First-principles data

- H atom loss from gaseous CH3CHF to form C2H3F, parent molecule: 1-fluoroethyl radical: ωB97M-V//ωB97X-D3(BJ) (remark: not checked against measurements) bond dissociation energy (BDE) at 0 K 1.53 eV
- the gas-phase dissociative electron attachment e⁻ + CH2=CF → CH2C⁻ + F, parent molecule: 1-fluorovinyl radical: ωB97M-V//ωB97X-D3(BJ) (remark: not checked against measurements) 0 K thermochemical threshold energy 3.37 eV
- tetragonal BaTiO3, interstitial molybdenum atom: DD-RSH-CAM (remark: the perfect host is probably unstable at 0 K; a lower state may be missing; less sure for a partly filled d or f shell; this method missed its lab check) transition level ε(2+/0) measured from the VBM 3.51 eV, transition level ε(2+/0) measured down from the CBM 0.84 eV
- SiCH3* + H* -> CH4* + Si* step on the Cu(111) slab: r2SCAN+rVV10//rev-vdW-DF2 (remark: the same calculation in rev-vdW-DF2 missed its lab check; only an estimate, as no saddle converged) energy barrier measured from the isolated adsorbed reactants 2.05 eV
- reaction MoCpCl* → Mo(Cp)* + Cl* on Mo(110): RPBE//rev-vdW-DF2 (remark: this method puts whole depositions too far uphill) energy of reaction with all species adsorbed separately 0.13 eV
- gas-phase reaction Al(CH3)ClI → AlI + CH3Cl: rev-vdW-DF2//PBE0-D3(BJ) (remark: the same calculation in ωB97M-V missed its lab check on main-group barriers) enthalpy barrier at 298 K for one step 367.4 kJ/mol
- germanium-doped P6₃mc GaN with 2.08% substitution on the gallium sublattice (9.2×10²⁰ dopant atoms/cm³), neutral dopants on a regular lattice, r2SCAN cell of the dopant-free crystal, SOC off: HSE06 on r2SCAN geometries (remark: this method missed its lab check) band-filling shift of the absorption edge for as many electrons in the rigid bands of the dopant-free host 1.324 eV, Drude effective mass of the dopant-free host with as many conduction electrons, modelled with rigid bands 0.406 m0, unscreened plasma frequency ħω_p (rigid-band model of the undoped host, same electron density) 1.76 eV
- substitutional Y on the Zr site with a paired O vacancy at the 180° domain boundary on the (010) plane in polar Pca2₁ ZrO2, same sign of tetragonal distortion in both domains, no polar-layer offset, defect of charge +1 at fractional coordinates (0, 0, 0) and (-0.25, -0.25, -0.25) of the paraelectric parent, 3-coordinated oxygen site, wall area 54 Å² per defect: r2SCAN+rVV10 (remark: not checked against measurements; the defect's form is only metastable; uncorrected for its images' field, which can attract the wall) abs(E_domain 1 − E_domain 2) of the defect 0.049 eV
- bare alpha-quartz SiO2 (0001) with bridging-oxygen (siloxane) termination, reaction H2O → OH* + H* (dissociative adsorption), slab area 1.44 nm² per cell: RPBE//r2SCAN+rVV10 (remark: not checked against measurements) adsorption energy prior to reaction (negative values indicate binding) 0.02 eV, reaction energy (from the separated reactants to the product, at the best site found) 2.05 eV
- polar o-HfO2 with 3.12% of the cations replaced by Ca and 1.56% of the O sites left vacant as compensation, (111) thin film, in-plane biaxial strain +2%, one Hf31CaO63 quasirandom supercell, homogeneous ferroelectric switching along the Pbcm path in which O²⁻ penetrates the cation planes: r2SCAN+rVV10 (remark: this method missed its lab check; real films switch at far lower fields) intrinsic E_c from the steepest slope of the path (forward) 19.6 MV/cm, intrinsic coercive field for backward switching, from the steepest slope of the energy path 18.0 MV/cm
- CCHNCC adsorbate on Ni(111): RPBE//rev-vdW-DF2 (remark: the same calculation in rev-vdW-DF2 missed its lab check) formation energy referenced to gas-phase CH4, NH3 and H2 7.91 eV
- an isolated pair of neutral K and Xe atoms, lowest electronic state found, classical scattering by the repulsive part of the potential, by centre-of-mass energy: scalar-relativistic ωB97M-V (remark: not checked against measurements) transport cross-section σ_tr at E = 100 eV 5.38 Å², transport cross-section σ_tr at E = 300 eV 3.05 Å², transport cross-section σ_tr at E = 1000 eV 1.47 Å², transport cross-section σ_tr at E = 3000 eV 0.718 Å²
- bare Si(100), with buckled dimers (p(2×2)), C atom (bonded to 2 H, C and Al; C-C 1.52 Å, C-Al 2.03 Å) of intact adsorbed AlEt3, coverage 0.85 per nm²: r2SCAN+rVV10 (remark: at best metastable, as a reacted form is lower) shortest C–H bond length 1.10 Å, longest C–H bond length 1.13 Å, height above the topmost non-hydrogen atom of the adsorbate-free surface 2.0 Å
- W-segregated Ru(0001)/TaN(0001) coincidence interface, with TaN in the WC prototype and Ta-terminated, 1.01 nm² of interface per solute atom, surface cell ratio 16:13, relative rotation 13.9°, residual TaN strain 2.2% / 2.2%: DFT (r2SCAN) (remark: this method missed its lab check; an idealized interface, with no sites tried inside the TaN; the host has moments that may be an artifact; the conductor would break within itself first) change in ideal work of separation per segregant atom, Rice-Wang thermodynamic model, segregant on the Ru fracture surface (negative if embrittling) -0.34 eV, areal change in interface separation energy caused by the solute, solute left on the Ru surface -0.05 J m-2
- wurtzite GaN (space group P63mc), interstitial Ga, charge +2, spin 1/2, about C3v symmetry, nucleus: N with 4 Ga at 1.94 to 1.95 Å, 4.91 Å from the atom with the most spin, mean of 3 alike: r2SCAN on HSE06 geometries (remark: in a test radical the isotropic part was over 25% off the all-electron value) isotropic part of the nitrogen-14 hyperfine tensor 4.64 MHz, ¹⁴N anisotropic hyperfine constant b (A∥ = a + 2b) 0.45 MHz
- amorphous InGaZnO_x (In/Ga/Zn molar ratio 1/3/2), O atom (bonded to 1 In, 2 Ga and 1 Zn at 1.84 to 2.41 Å), quenched structure 2, no defects: DFT (r2SCAN) (remark: such values missed their lab check; a learned potential made the glass) NQCC C_Q for ¹⁷O 4.12 MHz, asymmetry η_Q of the quadrupole coupling tensor 0.53